We ran PBE0@PBE on monoclinic ordered ZnS0.75Se0.25 in #6 and found that its computed lowest direct bandgap is 3.848 eV.